Computed values

crystal, symmetry, theory, remark, result, experimental value
NaOH (sodium hydroxide), Pbcm, PBEsol, -, shear modulus (Hill average) 18.68 GPa; Young's modulus (Hill average) 48.53 GPa; energy relative to the P21/m structure -2.59 meV/atom; Poisson's ratio (Hill average) 0.299; transverse speed of sound in a polycrystal 2.847 km/s, -
TiSnGe2O8, Cmmm, SevenNet-0 (machine-learned potential), -, shear modulus (Hill average) 102.5 GPa; Young's modulus (Hill average) 260.5 GPa; Poisson's ratio (Hill average) 0.272; longitudinal speed of sound in a polycrystal 7.568 km/s; transverse speed of sound in a polycrystal 4.238 km/s; elastic Debye temperature 637.9 K, -
Fe3Co4Pt, Cmmm, EAM (force field), doubtful: it relaxed to a cell whose proportions differ from the given one's by over 8%, shear modulus (Hill average) 77.43 GPa; Young's modulus (Hill average) 208.0 GPa; Poisson's ratio (Hill average) 0.343; longitudinal speed of sound in a polycrystal 5.445 km/s; transverse speed of sound in a polycrystal 2.661 km/s; elastic Debye temperature 395.9 K, -
Cs2ReCl6, Fm-3m, RPBE, -, shear modulus (Hill average) 4.38 GPa; Young's modulus (Hill average) 11.28 GPa; elastic constant C11 13.93 GPa; elastic constant C12 6.39 GPa; elastic constant C44 4.83 GPa; largest spin moment on one atom 2.334 μB, -
Sn3N4 (tin nitride), P31c, PET-OMAD-S (machine-learned potential), -, shear modulus (Hill average) 45.53 GPa; Young's modulus (Hill average) 122.1 GPa; elastic constant C11 185.8 GPa; elastic constant C12 98.47 GPa; elastic constant C13 96.42 GPa; elastic constant C33 200.7 GPa, "Sn3N4 (γ, spinel, Fd-3m): shear modulus 64 GPa (nanoindentation)"
TaNb6P7, P-6m2, PET-MAD-S 1.6 (machine-learned potential), -, shear modulus (Hill average) 112.1 GPa; Young's modulus (Hill average) 275.6 GPa; elastic constant C11 262.6 GPa; elastic constant C12 96.69 GPa; elastic constant C13 119.9 GPa; elastic constant C33 350.2 GPa, -
MoWCo4, P-6m2, EAM (force field), -, shear modulus (Hill average) 67.18 GPa; Young's modulus (Hill average) 180.7 GPa; elastic constant C11 301.8 GPa; elastic constant C12 147.3 GPa; elastic constant C13 137.6 GPa; elastic constant C33 303.1 GPa, -
wurtzite copper(I) iodide, -, SevenNet-l3i5 (machine-learned potential), -, shear modulus (Hill average) 13.66 GPa; Young's modulus (Hill average) 36.88 GPa; elastic constant C11 58.88 GPa; elastic constant C12 34.13 GPa; elastic constant C13 28.05 GPa; elastic constant C33 71.23 GPa, -
WZ indium arsenide, -, PBE, -, shear modulus (Hill average) 24.13 GPa; Young's modulus (Hill average) 62.06 GPa; energy relative to the zinc blende structure 9.18 meV/atom; Poisson's ratio (Hill average) 0.286; Vickers hardness (empirical estimate) 3.644 GPa; longitudinal speed of sound in a polycrystal 3.891 km/s, "InAs (F-43m): shear modulus 28 GPa, Young's modulus 76 GPa (polycrystal), Poisson's ratio 0.28 (polycrystal), longitudinal speed of sound 4.28 km/s; InAs (sphalerite, F-43m): microindentation hardness 330 kgf/mm²"
CdZn3SeTe3, Pmm2, Stillinger-Weber (force field), -, shear modulus (Hill average) 23.11 GPa; Young's modulus (Hill average) 60.75 GPa; Poisson's ratio (Hill average) 0.314; longitudinal speed of sound in a polycrystal 3.877 km/s; transverse speed of sound in a polycrystal 2.018 km/s; elastic Debye temperature 221.0 K, -
Nb3Ir3SnGeSi2, Pm, PET-OMat-S (machine-learned potential), -, shear modulus (Hill average) 33.97 GPa; Young's modulus (Hill average) 95.57 GPa; Poisson's ratio (Hill average) 0.407; longitudinal speed of sound in a polycrystal 4.558 km/s; transverse speed of sound in a polycrystal 1.807 km/s; elastic Debye temperature 234.3 K, -
CaLaSn6, P4/mmm, PET-OMAD-S (machine-learned potential), -, shear modulus (Hill average) 18.75 GPa; Young's modulus (Hill average) 50.39 GPa; elastic constant C11 68.25 GPa; elastic constant C12 47.03 GPa; elastic constant C13 46.30 GPa; elastic constant C33 68.57 GPa, -
GeSi3, P-4m2, PBEsol, -, shear modulus (Hill average) 58.22 GPa; Young's modulus (Hill average) 141.7 GPa; elastic constant C11 168.7 GPa; elastic constant C12 28.05 GPa; elastic constant C13 53.94 GPa, -
Cu2ScGaO4, P-3m1, MACE-MPA-0 (machine-learned potential), -, shear modulus (Hill average) 45.51 GPa; Young's modulus (Hill average) 122.3 GPa; elastic constant C11 184.9 GPa; elastic constant C12 76.51 GPa; elastic constant C13 89.39 GPa; elastic constant C33 347.1 GPa, -
Ni3Ag3Sn2, Pm, PET-OMat-S (machine-learned potential), -, shear modulus (Hill average) 28.48 GPa; Young's modulus (Hill average) 77.94 GPa; Poisson's ratio (Hill average) 0.369; longitudinal speed of sound in a polycrystal 3.808 km/s; transverse speed of sound in a polycrystal 1.737 km/s; elastic Debye temperature 230.3 K, -
Zr2Nb3N5, I4/mmm, PET-OMat-S (machine-learned potential), -, shear modulus (Hill average) 101.3 GPa; Young's modulus (Hill average) 269.7 GPa; elastic constant C11 396.0 GPa; elastic constant C12 261.7 GPa; elastic constant C13 139.1 GPa; elastic constant C33 516.3 GPa, -